Within r2SCAN + T-matrix, Au on Ga's site in zinc-blende GaAs in F-43m (charge -2) (remark: not checked against measurements; the defect's scattering is probably a little low; a weak resonance can come from the cell's size) is found to have a resonance frequency for phonon scattering of 1.2 THz.
A Ga atom (bonded to 5 O; 3.77 Å from the defect) at an O vacancy holding two H (charge 0; as two H on metals; the missing O was bonded to 3 Zn; nearest metals Zn at 1.6 Å, Zn at 2.1 Å, Zn at 2.3 Å, Zn at 3.1 Å and In at 3.7 Å) in amorphous InGaZnO4 cooled from the melt at 270 K/ps was studied in LAK on r2SCAN geometries (remark: such values missed their lab check; a learned potential made the glass; the sign means little, as η is near 1), where its gallium-71 quadrupolar coupling C_Q equals 17.0 MHz.
the aqueous equilibrium [In(H2O)6]³⁺ + H2NSO3⁻ ⇌ [In(H2NSO3)(H2O)5]²⁺ + H2O (ligand, in any protonation state: sulfamate) was studied in LC-ωPBE-D3(BJ)/SMD//B3LYP-D4 with no outer waters (remark: the same calculation in ωB97M-V/SMD missed its lab check; the method's mean absolute error on like measurements is 8.8 log units), where its log stability constant (log₁₀ K) at 25 °C equals 3.6.
The reaction Ru(CO)3(tmm·H)* + H2 → Ru(CO)2(tmm·H)(H2)* + CO on OH-terminated a-Al2O3 (7.2 groups/nm²) following O–H* + Ru(tmm)(CO)3(g) → O–Ru(CO)3(tmm·H)* (1.11 nm² cell, gas at 10 Pa) was studied in transition-state theory on HSE06-D3(BJ)//r2SCAN+rVV10 (remark: not checked against measurements; one patch of a glass that a learned potential made; the precursor's own reaction is doubtful; the slab has a lower form; with estimated vibrations), where its Arrhenius desorption energy E_des of the gaseous product, T = 250 °C equals 0.22 eV and its log10 of the desorption rate constant of the gaseous product in s⁻¹ at 250 °C equals 11.3.
Within r2SCAN meta-GGA, the Ge_Si-Ge_Si complex in quartz (O2Si) in P3_221 (charge 0, atom: O with 2 Ge at 1.74 Å, 1.7 Å from the defect) is found to have a ground-state Bader charge of O of -1.27 e and a change in O Bader charge relative to the perfect crystal of 0.36 e.
A C atom (in C6MoO6; bonded to O and Mo; 4.0 Å above the adsorbate-free surface's top heavy atom) of reacted Mo(CO)6 (turned into C6H2MoNO6 (with NH2 from the slab, on Si)) on amorphous Si3N4 surface with 4.3 NH2 and 4.3 NH groups per nm² (coverage 0.86 per nm²) was studied in HSE06 ΔSCF on r2SCAN+rVV10 geometries (remark: not checked against measurements; one small patch, and a learned potential made the glass; the surface is metastable, as it has a lower form; other products may be lower), where its core-level C 1s binding-energy shift (relative to C bonded to O and Mo in gaseous hexacarbonylmolybdenum) equals -2.98 eV.
the metathesis reaction IrH(CO)4 + Al(CH3)3 → Ir(CH3)(CO)4 + AlH(CH3)2 in the gas phase was studied in r2SCAN-D4//ωB97X-D3(BJ) (remark: not checked against measurements), where its ΔHr(T = 298 K) equals 75.4 kJ/mol.
the gas-phase reaction RuO4 + Si(OH)(CH3)(OSiH3)2 → RuO3(OSi(CH3)(OSiH3)2)(OH) (second reactant: a molecular model of a silanol beside a methyl; surface modeled: a low-k organosilicate) was studied in PW6B95-D3(BJ)//ωB97X-D3(BJ) (remark: not checked against measurements), where its 298 K activation enthalpy for the singlet channel measured from the separated-reactant asymptote equals 114.1 kJ/mol.
Within r2SCAN+rVV10, the reaction Ru(tmm)(CO)3 → Ru(tmm)(CO)2* + CO (Ru(tmm)(CO)3 = tricarbonyl(trimethylenemethane)ruthenium) at a full inhibitor layer of butylphosphonic acid (bound by BuPO3H2 + H* → PC4H10O3* + H2; 5.1 per nm²) on H-terminated Si(100)-(2×1), one H per surface dimer atom (1.18 nm² cell) (remark: not checked against measurements; a surface atom is drawn up, over an unknown barrier; from a constrained structure, not a true saddle; its electronic state is in doubt; other bonds change too) is found to have an ETS relative to the separated reactants of 5.24 eV, an activation energy Ea referenced to the adsorbed state of 5.70 eV and a shift of the transition-state energy by the inhibitor, inhibited less uninhibited surface, each at its best site of 3.90 eV.
Within B3LYP-D4/C-PCM with no outer waters, CO3²⁻ in aqueous solution (singlet; ligand, in any protonation state: carbonate) is found to have a largest harmonic wavenumber of 1358 cm^-1.
Within r2SCAN+rVV10, a C atom (in C6H14NSi; bonded to 3 H and C; one of 4 alike) of reacted SiH3(NiPr2) (split into C6H14NSi (on O and Ru) and 3 × H (on Ru)) on Ru(0001), with a quarter layer of O in hcp hollows (2×2) (coverage 0.99 per nm²) (remark: other products may be lower) is found to have a d(C–H) of 1.09 Å, a bond length d(C-C) of 1.53 Å and a Δz above the uppermost heavy atom of the adsorbate-free surface of 3.4 Å.
the reaction AlI4* → AlI3* + I* on Al-terminated Al3Ta(110) was studied in harmonic transition-state theory on r2SCAN+rVV10//rev-vdW-DF2 (remark: the same calculation in rev-vdW-DF2 missed its lab check on barriers), where its log10(k_rev/s⁻¹) at 300 °C, per site at unit coverages equals 4.5.